* In3Na5O4 (space group Pmm2), -0.5% uniaxial strain along [010]: r2SCAN longest In bond length in the first coordination shell 2.258 Å
* SiC (space group P63/mmc): PBE (remark: doubtful: it includes the strain energy of another functional's geometry) formation enthalpy 0.52 eV atom⁻¹; vs lab value: SiC (cubic, F-43m): formation enthalpy -66.9 kJ/mol (298 K)
* intermetallic RuRh (space group P2/m, No. 10), using the RuCo cell parameters: PBE mean distance to the closest neighbouring atom 2.565 Å, average distance from the Rh site to its 12 nearest neighbors 2.591 Å
* titanium vanadium oxide (TiVO<sub>4</sub>) (space group Cmmm, No. 65), +1% biaxial strain parallel to (001): MACE-MPA-0 (machine-learned potential) strain energy per atom 1.471 meV atom⁻¹, mean in-plane stress σ<sub>∥</sub> (positive = tensile) 2.225 GPa
* intermetallic NbVNi<sub>6</sub> (space group C2/m, No. 12): PBE N(E) within ~0.2 eV of E<sub>F</sub> 0.533 states/eV per atom
* Ba1 Mn1 O6 Sr1 W1 (space group F-43m, No. 216), at 4 GPa: r2SCAN (remark: doubtful: the k-mesh, or the interpolation on it, may be too coarse) largest local spin magnetic moment μ<sub>spin</sub> 4.009 μB
* magnesium copper fluoride (MgCuF<sub>3</sub>) (space group P2/m, No. 10): mBJ calculated E<sub>g</sub> (direct) 2.815 eV
* yttrium scandium gallium nitride (Y<sub>3</sub>Sc<sub>4</sub>GaN<sub>8</sub>) (space group Pmmm, No. 47), uniaxial [100] strain of +1%: PET-MAD-S 1.6 (machine-learned potential) cell volume per atom 12.5 A^3/atom